Calculated properties

HSE06@PBE run on InGaAl2S6 [R3] finished: theoretical minimum direct energy gap = 2.381 eV
r2SCAN+D3(BJ) run on PHF2 [P2_12_12_1, no. 19], +2% biaxial (001) strain at constant perpendicular cell length finished: E(ε) − E(0) = -0.241 meV atom⁻¹, average in-plane stress (tensile positive) = 0.574 GPa
GGA-PBEsol run on SnSi2 [P-3m1, no. 164] finished: average volume per atom = 24 Å³ per atom
PET-OMat-S (machine-learned potential) run on HfSnTi2O8 [P2, no. 3] finished: VRH shear modulus G = 44.94 GPa, Young's modulus (Voigt–Reuss–Hill average) = 124.0 GPa, ν (Hill average) = 0.379, longitudinal wave velocity of the polycrystalline aggregate = 6.460 km/s, vt (polycrystal) = 2.849 km/s, θD^el = 407.0 K
bond-order (force field) run on ordered Cd0.5Zn0.5Te [P3m1, no. 156], +1.6% uniaxial strain parallel to [1-100] finished: E(ε) − E(0) = 1.142 meV atom⁻¹, uniaxial stress (+ tensile, − compressive) = 0.767 GPa
GGA-PBEsol run on ordered Mg0.5Hg0.5S [P-4m2, no. 115], (001)-plane biaxial strain: -1.2% finished: a = 4.064 Å, unit cell dimension c = 5.760 Å, calculated density = 5.046 g/cm^3, average nearest-neighbor distance ⟨dNN⟩ = 2.467 Å, minimum first-shell distance around Mg = 2.442 Å, longest center-to-vertex distance in the Mg coordination polyhedron = 2.442 Å
GGA-PBE run on Ni2InBi [Pmn2_1, no. 31], (010)-plane biaxial strain: +4.5% finished: average volume per atom = 18 Å³ per atom
PBE+U run on Sr2FeTl2O6 [I4/mmm, no. 139] finished: net spin moment = 0.0 Bohr magnetons per atom
vdW-DF-C09 run on Li4Fe3CoO8 [R-3m] finished: mean density of states in a window of roughly ±0.4 eV centred on EF = 0.663 states/eV per atom, spin polarization near the Fermi level = 0.58 %, max. atomic spin moment ms = 3.495 μB
GGA-PBEsol run on Ag2BeSiO4 [Pc, no. 7] finished: average volume per atom = 11 Å³ per atom
PW91 run on AlCrCSi [R3m, no. 160], pressure: 6 GPa finished: mean density of states in a window of roughly ±0.2 eV centred on EF = 0.598 states/eV per atom, average Fermi velocity = 2.627 10⁵ m/s, spin polarization near the Fermi level = 2.22 %, max. atomic spin moment ms = 0.501 μB
MACE-MPA-0 (machine-learned potential) run on Hf2NbO6 [P-3m1, no. 164] finished: lowest optical phonon frequency at Γ (imaginary shown as negative) = 89.09 cm^-1